At the DFT (r2SCAN) level, an O atom (bonded to 2 Ga and 1 Zn; 2.73 Å from the defect) at an O vacancy (charge 0; the missing O was bonded to 2 Ga and 1 Zn; nearest metals Ga at 1.5 Å, Ga at 1.6 Å, Zn at 2.4 Å, Ga at 3.3 Å and Zn at 3.5 Å) in amorphous In-Ga-Zn-O (In:Ga:Zn = 1:3:6) (remark: not checked against measurements; a learned potential made the glass; with the core hole its sign may differ) shows an initial-state O 1s binding energy relative to the average for oxygen in the defect-free film of -0.12 eV and an O 1s BE shift (initial state only, same atom, defective minus pristine) of 0.07 eV.

According to DFT (r2SCAN), an O atom (bonded to 1 In, 1 Ga and 1 Zn; 3.56 Å from the defect) at an O vacancy (charge 0; the missing O was bonded to 3 In; nearest metals In at 1.9 Å, In at 1.9 Å, In at 2.5 Å, In at 3.0 Å and Ga at 3.4 Å) in amorphous In-Ga-Zn-O (In:Ga:Zn = 3:2:1) (remark: not checked against measurements; a learned potential made the glass; with the core hole its sign may differ) has an initial-state O 1s binding energy relative to the average for oxygen in the defect-free film of -0.27 eV and an O 1s BE shift (initial state only, same atom, defective minus pristine) of -0.17 eV.

According to DFT (r2SCAN), an O atom (neighbours Ga at 1.83 Å (which has 4 O), In at 2.12 Å (4 O), In at 2.13 Å (4 O); 2.69 Å from the defect) at an O vacancy (charge 0; the missing O was bonded to 3 In; nearest metals In at 1.4 Å, In at 2.1 Å, In at 2.2 Å, Ga at 3.1 Å and Zn at 3.3 Å) in amorphous In-Ga-Zn-O (In:Ga:Zn = 2:3:1) (remark: not checked against measurements; a learned potential made the glass; with the core hole its sign may differ) has an initial-state O 1s binding energy relative to the average for oxygen in the defect-free film of 0.10 eV and an O 1s BE shift (initial state only, same atom, defective minus pristine) of 0.46 eV.

At the DFT (r2SCAN) level, an O atom (bonded to 3 Ga; 2.91 Å from the defect) at an O vacancy holding one H (charge +1; as H on metal; the missing O was bonded to 1 In and 2 Ga; nearest metals Ga at 1.6 Å, Ga at 2.0 Å, In at 2.5 Å, Ga at 3.3 Å and Ga at 3.6 Å) in a-InGaO (In:Ga = 1:5) (remark: not checked against measurements; a learned potential made the glass; without the cell's charged background, about 0.2 eV higher per unit of positive charge; with the core hole its sign may differ) shows an initial-state O 1s binding energy relative to the average for oxygen in the defect-free film of -0.34 eV and an O 1s BE shift (initial state only, same atom, defective minus pristine) of 0.11 eV.